DFT results

Compound  Method  Remark  Shortest Nb–Si bond length between adsorbate and surface [Å]  Shortest adsorbate-surface Nb-Nb bond length [Å]  Shortest C–Nb bond length between adsorbate and surface [Å]  Shortest C–Si bond length between adsorbate and surface [Å]  Shortest O–Nb bond length between adsorbate and surface [Å]  Maximum Nb–C bond distance in the adsorbate [Å]
NbCp(CO)3 adsorbed on Si-terminated NbSi2(10-12)  rev-vdW-DF2  the surface itself rearranges  2.70  3.30  2.07  2.34  2.22  2.75